First-principles data

| compound | symmetry | case | theory | result |
|---|---|---|---|---|
| rhombohedral CuAg3Se2 | R32, #155 | -1.5% biaxial strain in the (11-20) plane, other dimensions held | DFT-r2SCAN | mean distance to the nearest neighbour 2.496 Å; shortest distance from Se to its first shell of neighbours 2.285 Å; longest distance from Se to its first shell of neighbours 2.285 Å |
| Ti2Ta2N3 | I4/mmm | on the lattice of Ti2W2N3 | DFT-r2SCAN | mean distance to the nearest neighbour 2.088 Å; mean distance from the Ta site to its 4 nearest neighbours 2.102 Å |
| 3R-MoS2 | R3m | +2.25% shear strain between [11-20] and [0001] | HSE06+D3 | mean distance to the nearest neighbour 2.380 Å; shortest distance from S to its first shell of neighbours 2.380 Å; longest distance from S to its first shell of neighbours 2.382 Å |
| orthorhombic Ag3FeF7 | Cmmm, #65 | +3.6% shear strain between [100] and [001] | DFT-r2SCAN | mean distance to the nearest neighbour 2.068 Å; shortest distance from Fe to its first shell of neighbours 1.920 Å; longest distance from Fe to its first shell of neighbours 1.951 Å |
| tetragonal Sn2Rh | I4/mcm, #140 | +2% biaxial strain in the (001) plane, other dimensions held | DFT-r2SCAN | mean distance to the nearest neighbour 2.844 Å; shortest distance from Rh to its first shell of neighbours 2.844 Å; longest distance from Rh to its first shell of neighbours 2.864 Å |
| monoclinic AlInSb2 | Cm, #8 | on the lattice of GaAlSb2 | DFT-PBEsol | mean distance to the nearest neighbour 2.761 Å; mean distance from the In site to its 10 nearest neighbours 3.199 Å |
| HfCoSi | R-3m | on the lattice of VCoSi | DFT-r2SCAN | mean distance to the nearest neighbour 2.292 Å; mean distance from the Hf site to its 10 nearest neighbours 2.635 Å |
| tetragonal SnAlFe | I4mm, #107 | on the lattice of FeAlGe | DFT-r2SCAN | mean distance to the nearest neighbour 2.491 Å; mean distance from the Sn site to its 10 nearest neighbours 2.604 Å |
| orthorhombic ZnSn2CdO4 | Imm2, #44 | on the lattice of MgSn2ZnO4 | HSE06+D3 | mean distance to the nearest neighbour 2.080 Å; mean distance from the Cd site to its 4 nearest neighbours 2.223 Å |
| Mg3BN3 | P4/mmm | +2% biaxial strain in the (001) plane, other dimensions held | DFT-HSE06 | mean distance to the nearest neighbour 1.754 Å; shortest distance from N to its first shell of neighbours 1.341 Å; longest distance from N to its first shell of neighbours 2.219 Å |
| rhombohedral GST124 | R3m, #160 | +2.4% uniaxial strain along [11-20], other dimensions held | rev-vdW-DF2 | mean distance to the nearest neighbour 2.990 Å; shortest distance from Sb to its first shell of neighbours 3.012 Å; longest distance from Sb to its first shell of neighbours 3.207 Å |
| Ru2CuAl2Ga | I4/mmm | on the lattice of Fe2CuAl2Ga | DFT-PBEsol | mean distance to the nearest neighbour 2.467 Å; mean distance from the Ru site to its 14 nearest neighbours 2.663 Å |
| L10 NiFe | P4/mmm | +1.12% shear strain between [001] and [100] | DFT-PBEsol | mean distance to the nearest neighbour 2.467 Å; shortest distance from Ni to its first shell of neighbours 2.467 Å; longest distance from Ni to its first shell of neighbours 2.493 Å |
| As2S2Se | R3m | +1% biaxial strain in the (0001) plane, other dimensions held | HSE06+D3 | mean distance to the nearest neighbour 2.561 Å; shortest distance from Se to its first shell of neighbours 2.578 Å; longest distance from Se to its first shell of neighbours 2.578 Å |
| monoclinic Ir3Fe2 | C2/m, #12 | spins up-up-down | DFT-PBEsol | mean distance to the nearest neighbour 2.569 Å |
| RbYbSe2 | R-3m | on the lattice of RbEuSe2 | DFT-PBEsol | mean distance to the nearest neighbour 3.030 Å; mean distance from the Yb site to its 6 nearest neighbours 2.880 Å |